Simulation summary

compound; case; method; closest bonding distance of adsorbate H to surface Y [Å]; minimum H-bond length, adsorbate N-H···O (H···acceptor distance) [Å]; largest Δr(N–H) upon adsorption [Å]; largest Δr(Si–N) upon adsorption [Å]; largest Δr(Si–C) upon adsorption [Å]
SiMe3(NHSiMe3) adsorbed on hydroxylated bixbyite Y2O3(111), with 3.1 bridging OH per nm²; coverage 0.52 per nm², intact; r2SCAN+rVV10; 2.68; 1.97; 0.023; 0.018; 0.014